Simulation summary

1. S7 Se1 Ta3 W1 [Cm], Br on the S site (site 2 of 7), site fraction 1/21: rVV10 density of states N(E) averaged over approximately EF ± 0.4 eV 0.505 states/eV per atom
2. Sc5Si2Bi [Fmmm], Sb substituting for Si, 1 in 8: mBEEF density of states N(E) averaged over approximately EF ± 0.4 eV 1.033 states/eV per atom
3. Al2 Cu4 Sc1 Ti1 [P4/mmm]: HSE06 density of states N(E) averaged over approximately EF ± 0.4 eV 0.230 states/eV per atom
4. Nb2AlC MAX phase, Ge on the Nb site, site fraction 1/16: HSE06 density of states N(E) averaged over approximately EF ± 0.4 eV 0.308 states/eV per atom
5. Ag1 Bi1 Pd6 [P4/mmm]: MVS density of states N(E) averaged over approximately EF ± 0.4 eV 0.713 states/eV per atom
6. Pt1 Te2 [C2/m], Ga on the Pt site, site fraction 1/12: rVV10 density of states N(E) averaged over approximately EF ± 0.4 eV 0.342 states/eV per atom
7. Ga1 Ni3 Zn3 [R-3m], Hg on the Ga site, site fraction 1/4: SCAN+rVV10 density of states N(E) averaged over approximately EF ± 0.4 eV 0.431 states/eV per atom
8. In5 Sc3 [Cmmm], neutral Sc-on-In antisite (site 3 of 3), supercell size: 32 atoms: HSE06 density of states N(E) averaged over approximately EF ± 0.4 eV 0.498 states/eV per atom
9. Pd9 V1 Zn2 [P4/mmm], neutral vanadium-on-Zn antisite, supercell size: 48 atoms: vdW-DF3-opt2 density of states N(E) averaged over approximately EF ± 0.4 eV 0.858 states/eV per atom
10. O1 Sc6 Sn2 [Fm-3m], neutral missing Sn atom, supercell size: 36 atoms: LDA density of states N(E) averaged over approximately EF ± 0.4 eV 1.147 states/eV per atom
11. Cu1 Mn1 Se3 Sr1 [Cmcm], neutral missing Se atom (3-fold site), supercell size: 36 atoms: PBEsol density of states N(E) averaged over approximately EF ± 0.4 eV 0.317 states/eV per atom, spin polarization near the Fermi level 75.43 %, M_tot per cell 26 Bohr magnetons, largest atomic spin magnetic moment 4.053 Bohr magnetons
12. As1 Nb6 P1 S12 [Pm]: HSE06 density of states N(E) averaged over approximately EF ± 0.4 eV 0.262 states/eV per atom
13. AuGeAs2 [I-42d], neutral Ge vacancy, 32-atom cell: r2SCAN density of states N(E) averaged over approximately EF ± 0.4 eV 0.473 states/eV per atom
14. Ga3 Pt1 Zr2 [P6_3/mmc], neutral missing Ga atom, supercell size: 36 atoms: PBEsol density of states N(E) averaged over approximately EF ± 0.4 eV 0.816 states/eV per atom
15. NiAuSnSb [P3m1]: PBEsol density of states N(E) averaged over approximately EF ± 0.4 eV 0.447 states/eV per atom
16. Mo3 Nb2 Ta1 [Cmm2], vanadium on the Ta site, site fraction 1/4: PBEsol density of states N(E) averaged over approximately EF ± 0.4 eV 0.724 states/eV per atom
17. Ag2 Al7 Mg3 [R-3m]: TPSS density of states N(E) averaged over approximately EF ± 0.4 eV 0.343 states/eV per atom
18. Ag1 Cu3 Ni8 Sn4 [P4/mmm]: LDA density of states N(E) averaged over approximately EF ± 0.4 eV 0.576 states/eV per atom
19. S2 Sc3 Si1 [C2/m]: HSE06 density of states N(E) averaged over approximately EF ± 0.4 eV 0.249 states/eV per atom
20. Ge4 Sc3 [Cmcm], neutral missing Sc atom (7-fold site), supercell size: 42 atoms: HSE12s density of states N(E) averaged over approximately EF ± 0.4 eV 0.337 states/eV per atom
21. Co3 Ni1 Rh2 [C2/m]: r2SCAN density of states N(E) averaged over approximately EF ± 0.4 eV 0.933 states/eV per atom, spin polarization near the Fermi level -56.11 %, largest atomic spin magnetic moment 2.089 Bohr magnetons
22. C1 Zn1 [P6_3/mmc], Ni on the Zn site, x_Ni = 25%: rVV10 density of states N(E) averaged over approximately EF ± 0.4 eV 0.378 states/eV per atom
23. B2 La1 Os2 [Fddd]: HSE06 density of states N(E) averaged over approximately EF ± 0.4 eV 0.312 states/eV per atom
24. Mg3Rh2PdIn3 [P-62m], neutral Mg-on-In antisite, 27-atom cell: LDA density of states N(E) averaged over approximately EF ± 0.4 eV 0.445 states/eV per atom
25. InB4Sb5 [Cm]: OFR2 density of states N(E) averaged over approximately EF ± 0.4 eV 0.137 states/eV per atom
26. Al1 Ba3 O9 Sn2 [P-3m1], neutral missing Sn atom, supercell size: 30 atoms: r2SCAN+SOC density of states N(E) averaged over approximately EF ± 0.4 eV 0.819 states/eV per atom
27. Ti5TaIr2 [P-4m2], neutral Ti vacancy (site 2 of 2), 32-atom cell: r2SCAN density of states N(E) averaged over approximately EF ± 0.4 eV 1.074 states/eV per atom
28. Hf1 Ir2 Sc1 [Immm]: HSE12s density of states N(E) averaged over approximately EF ± 0.4 eV 0.289 states/eV per atom
29. Cl12 Mo1 Rb2 W1 [R-3m]: PBEsol density of states N(E) averaged over approximately EF ± 0.4 eV 0.539 states/eV per atom, spin polarization near the Fermi level 66.57 %, largest atomic spin magnetic moment 1.089 Bohr magnetons
30. Hf1 Mn2 Nb1 [Fm-3m], neutral missing Hf atom, supercell size: 32 atoms: HSE06 density of states N(E) averaged over approximately EF ± 0.4 eV 0.438 states/eV per atom, spin polarization near the Fermi level -44.58 %, M_tot per cell 8.457 Bohr magnetons, largest atomic spin magnetic moment 1.506 Bohr magnetons
31. Si8 Ti1 V2 W1 [P2], neutral missing Si atom (site 1 of 8), supercell size: 36 atoms: r2SCAN density of states N(E) averaged over approximately EF ± 0.4 eV 0.402 states/eV per atom
32. PtPdTe3S, Ni substituting for Pt in a sheet, 1 in 4: HSE06 density of states N(E) averaged over approximately EF ± 0.4 eV 0.321 states/eV per atom